{"compound": "aqueous-phase reaction between H2O and Si(OH)2(CF3)(OSiH3) forming SiH3(OH) and Si(OH)3(CF3)", "system": "undissociated molecules at 1 mol/L in pure water, no explicit solvent", "method": "DLPNO-CCSD(T)/CBS//B3LYP-D4 plus ωB97M-V/SMD solvation", "remark": "checked against only a few measurements", "ΔG of reaction (25 °C) [kJ mol⁻¹]": 5.6}
{"compound": "reaction of [SiF3(BH3)]⁻ with HF in water to give [BH4]⁻ and SiF4", "system": "undissociated molecules at 1 mol/L in pure water, no explicit solvent", "method": "ωB97M-V/SMD//B3LYP-D4", "remark": "checked against only a few measurements; the continuum hydrates HF too weakly; continuum solvation is poor at so high a charge", "ΔG of reaction (25 °C) [kJ mol⁻¹]": -61.2, "ΔE_rxn (electronic) [kJ mol⁻¹]": -56.2}
{"compound": "aqueous-phase reaction between H2O and GeH2F(SiH3) forming GeH2F(OH) and SiH4", "system": "undissociated molecules at 1 mol/L in pure water, no explicit solvent", "method": "ωB97M-V/SMD//B3LYP-D4", "remark": "checked against only a few measurements", "ΔG of reaction (25 °C) [kJ mol⁻¹]": -36.2, "ΔE_rxn (electronic) [kJ mol⁻¹]": -20.6}
{"compound": "aqueous-phase reaction between SiF2(OH)(CH3) and H2O2 forming SiF2(OH)(OCH3) and H2O", "system": "undissociated molecules at 1 mol/L in pure water, no explicit solvent", "method": "ωB97M-V/C-PCM//B3LYP-D4", "remark": "checked against only a few measurements", "ΔG of reaction (25 °C) [kJ mol⁻¹]": -317.6}
{"compound": "the aqueous reaction H2O + SiH2(OH)(GeH3) → SiH(OH)2(GeH3) + H2", "system": "undissociated molecules at 1 mol/L in pure water, no explicit solvent", "method": "PBE0-D3(BJ)/SMD//B3LYP-D4", "remark": "checked against only a few measurements", "ΔG of reaction (25 °C) [kJ mol⁻¹]": -72.7}
{"compound": "aqueous-phase reaction between Si(OH)2(CH3)(OSiH3) and NH2OH forming CH4 and Si(OH)2(ONH2)(OSiH3)", "system": "undissociated molecules at 1 mol/L in pure water, no explicit solvent", "method": "PBE0-D3(BJ)/SMD//B3LYP-D4", "remark": "checked against only a few measurements", "ΔG of reaction (25 °C) [kJ mol⁻¹]": -78.7}
{"compound": "formation of SiF3(OH) and Al(OH)3(H2O) from H2O and SiF3(OAl(OH)2(H2O)) in an aqueous medium", "system": "undissociated molecules at 1 mol/L in pure water, no explicit solvent", "method": "r²SCAN-D4/SMD//B3LYP-D4", "remark": "checked against only a few measurements", "ΔG of reaction (25 °C) [kJ mol⁻¹]": 27.3}
{"compound": "aqueous reaction HOCl + H15FOSi10 (SMILES O[Si]1(F)[SiH]2[SiH2][SiH]3[SiH2][SiH]([SiH2]2)[SiH2][SiH]1[SiH2]3) → HCl + H15FO2Si10 (SMILES O[Si]1(F)O[SiH]2[SiH2][SiH]3[SiH2][SiH]([SiH2]2)[SiH2][SiH]1[SiH2]3)", "system": "undissociated molecules at 1 mol/L in pure water, no explicit solvent", "method": "DLPNO-CCSD(T)/CBS//B3LYP-D4 plus ωB97M-V/SMD solvation", "remark": "checked against only a few measurements", "ΔG of reaction (25 °C) [kJ mol⁻¹]": -433.6}
{"compound": "the aqueous reaction SiF2(OH)(CH3) + NH2OH → CH4 + SiF2(OH)(ONH2)", "system": "undissociated molecules at 1 mol/L in pure water, no explicit solvent", "method": "r²SCAN-D4/SMD//B3LYP-D4", "remark": "checked against only a few measurements", "ΔG of reaction (25 °C) [kJ mol⁻¹]": -74.9}
{"compound": "aqueous-phase reaction between CH3C(O)OOH and GeF2(OH)(GeH3) forming CH3COOH and GeF2(OH)(OGeH3)", "system": "undissociated molecules at 1 mol/L in pure water, no explicit solvent", "method": "PBE0-D3(BJ)/SMD//B3LYP-D4", "remark": "checked against only a few measurements", "ΔG of reaction (25 °C) [kJ mol⁻¹]": -326.3}
{"compound": "aqueous-phase reaction between Si(CH3)2(OSiH3)(CH2CH3) and HF forming SiF(CH3)2(CH2CH3) and SiH3(OH)", "system": "undissociated molecules at 1 mol/L in pure water, no explicit solvent", "method": "DLPNO-CCSD(T)/CBS//B3LYP-D4 plus ωB97M-V/SMD solvation", "remark": "checked against only a few measurements; the continuum hydrates HF too weakly", "ΔG of reaction (25 °C) [kJ mol⁻¹]": -32.9}
{"compound": "aqueous reaction H3PO4 + Si(OH)3(OSc(OH)2(H2O)) → Sc(OH)2(OP(O)(OH)2)(H2O) + Si(OH)4", "system": "undissociated molecules at 1 mol/L in pure water, no explicit solvent", "method": "r²SCAN-D4/SMD//B3LYP-D4", "remark": "checked against only a few measurements", "ΔG of reaction (25 °C) [kJ mol⁻¹]": -41.5}